Task: estimate the r²SCAN+D4 result for Ba2La4SO7 in R3m (remark: doubtful: it includes the strain energy of another functional's geometry).
Answer: ΔH_mix relative to BaLa2O4 (Fd-3m) and BaLa2S4 (Fd-3m) 22.48 meV per atom

Q: What does PBEsol+D3 give for Ba2La4S5O3 in Cm (remark: doubtful: it includes the strain energy of another functional's geometry)?
A: The ΔH_mix relative to BaLa2O4 (Fd-3m) and BaLa2S4 (Fd-3m) is 18.84 meV per atom.